Within MACE-MPA-0 (machine-learned potential), MnSnTe3 [R3] (remark: doubtful: it relaxed to a cell whose proportions differ from the given one's by over 8%) is found to have an E_form of -0.20 eV atom⁻¹.